First-principles data

According to r2SCAN+rVV10 with HSE06 band edges, an orthorhombic Ba₃P₄ (110)/orthorhombic In₄Se₃ (010) heterostructure has an E_v(film) - E_v(substrate) of -0.293 eV and an E_c(film) - E_c(substrate) of 0.154 eV.
At the r2SCAN+rVV10 with HSE06 band edges level, a cubic MgSe₂ (110)/trigonal CaMg₂N₂ (0001) heterostructure shows an E_v(film) - E_v(substrate) of -0.975 eV and an E_c(film) - E_c(substrate) of -1.62 eV.
At the r2SCAN+rVV10 with HSE06 band edges level, a rhombohedral Cs₂O (0001)/trigonal CaZn₂As₂ (0001) heterostructure shows an E_v(film) - E_v(substrate) of 0.518 eV and an E_c(film) - E_c(substrate) of 1.57 eV.
According to r2SCAN+rVV10 with HSE06 band edges, Immm Sr2PdO3(001) on P-4m2 Si3Ge(112) [diamond structure (110)] has an E_v(film) - E_v(substrate) of -1.10 eV and an E_c(film) - E_c(substrate) of 0.105 eV.